{"compound": "AuCu5Sn6", "space_group": "C2/m", "method": "PBEsol", "shortest Cu nearest-neighbour distance [Å]": 2.483, "longest Cu bond length in the first coordination shell [Å]": 2.761}
{"compound": "CuPt₃Co₃", "space_group": "No. 8", "method": "PBEsol", "shortest Cu nearest-neighbour distance [Å]": 2.524, "longest Cu bond length in the first coordination shell [Å]": 2.722}
{"compound": "ZnCu₂GeS₂Te₂", "space_group": "No. 5", "method": "HSE06", "shortest Cu nearest-neighbour distance [Å]": 2.317, "longest Cu bond length in the first coordination shell [Å]": 2.319}
{"compound": "CuAuBi2Te6", "space_group": "Cm", "method": "HSE06", "shortest Cu nearest-neighbour distance [Å]": 2.610, "longest Cu bond length in the first coordination shell [Å]": 2.626}
{"compound": "MnCuNaSe₂", "space_group": "No. 8", "method": "r2SCAN", "shortest Cu nearest-neighbour distance [Å]": 2.484, "longest Cu bond length in the first coordination shell [Å]": 2.922}
{"compound": "Cu₄PtRh₃", "space_group": "No. 10", "method": "r2SCAN", "shortest Cu nearest-neighbour distance [Å]": 2.550, "longest Cu bond length in the first coordination shell [Å]": 2.697}
{"compound": "Cu₃Pt₂Co₂", "space_group": "No. 12", "method": "PBEsol", "shortest Cu nearest-neighbour distance [Å]": 2.491, "longest Cu bond length in the first coordination shell [Å]": 2.760}
{"compound": "Cu₅Sn₂S₇", "space_group": "No. 5", "method": "r2SCAN", "shortest Cu nearest-neighbour distance [Å]": 2.274, "longest Cu bond length in the first coordination shell [Å]": 2.324}
{"compound": "Cu₅AgNi₂", "space_group": "No. 12", "method": "r2SCAN", "shortest Cu nearest-neighbour distance [Å]": 2.467, "longest Cu bond length in the first coordination shell [Å]": 2.679}